| crystal | symmetry | case | method | remark | result |
|---|---|---|---|---|---|
| Ir3Ni3GeSi5 | Pmm2 | - | revTPSS | doubtful: it includes the strain energy of another functional's geometry | formation energy -0.51 eV/atom |
| (110) MnFeAs surface | F-43m | 9.6 Å film | PET-OMat-S (machine-learned potential) | - | surface energy 1.50 J/m2 |
| Zn3Mo2O9 | P21/m | As substituting for Mo (site 2 of 2), 1 in 4 | DFT-LDA | doubtful: it includes the strain energy of another functional's geometry | substitution energy 5.25 eV |
| Y4Ni6TlInGe8 | I-42m | - | GGA-PBEsol | - | density of states within about 0.4 eV of the Fermi level 0.378 states/eV per atom; highest zone-centre vibration of the computed cell 306.7 cm⁻¹; energy of mixing from Y2Ni3TlGe4 and Y2Ni3InGe4 in the P-4m2 structure 0.226 meV/atom |
| YSc2Ir3 | P4/mmm | (110) surface, 6.8 Å film | MGGAC | - | work function 4.17 eV |
| Pb7S2Se2Te3 | P-1 | neutral Se-on-Te antisite (site 2 of 2), 28-atom cell | r2SCAN meta-GGA | - | mean outward shift of the defect site's first shell of neighbours -0.099 Å; largest shift of a host atom 0.141 Å |
| VMo2NbS8 | Cm | neutral vacancy on the S sublattice (site 8 of 8), 24-atom cell | rVV10 | - | density of states within about 0.4 eV of the Fermi level 0.482 states/eV per atom |
| (001) Mn5Co6Si surface | Immm | 5.9 Å film | HSE06 hybrid DFT | - | computed band gap 0.00 eV |
| (100) In3PAs2 surface | Imm2 | 4.3 Å film | r2SCAN meta-GGA | - | electron affinity 3.48 eV |
| nickel(II) orthosilicate | Fd-3m | substitutional Cr on the Si site, 1 in 4 | HSE06 hybrid DFT | - | computed widest gap near the Fermi level 2.820 eV; computed gap between filled and empty levels 2.820 eV; net spin moment of the cell 18 μB; largest spin moment on one atom 1.823 μB |
| Y3IrRhPtZn3 | P3 | neutral Y vacancy, 27-atom cell | r²SCAN+SOC | - | density of states within about 0.4 eV of the Fermi level 0.449 states/eV per atom |
| Zr2AsN | - | (110) film, about 8 Å thick ({100} on the underlying cubic axes) | GGA-PBEsol | - | density of states within about 0.2 eV of the Fermi level 0.489 states/eV per atom |